orthorhombic Ga₅BP₆ (No. 25) by r2SCAN+D3(BJ)-ATM => volume 18.5 Å^3/atom
HfNb2Ru3 (P4/mmm) by BEEF-vdW => volume 16.4 Å^3/atom
trigonal LaH₂I (No. 164) by HSE06+D3 => volume 20.8 Å^3/atom
HfVI6 (P-31m) by r2SCAN+D3(BJ) (remark: not the ground state) => volume 37.9 Å^3/atom